Task: estimate the HSE06 ΔSCF on r2SCAN geometries result for a Ca substitutional on Al in alpha-aluminum(III) oxide (charge -1, atom: Al with 6 O at 1.90 to 1.93 Å, 2.9 Å from the defect) (remark: such values missed their lab check, which had only other elements).
Answer: Al 2p BE shift vs. pristine crystal -0.60 eV

Q: What does PBEsol ΔSCF on r2SCAN geometries give for a Tc substitutional on Al in aluminium nitride (AlN) (charge 0, atom: Al with 4 N at 1.89 to 1.95 Å, 4.6 Å from the defect) (remark: such values missed their lab check, which had only other elements)?
A: The Al 2p BE shift vs. pristine crystal is 0.26 eV.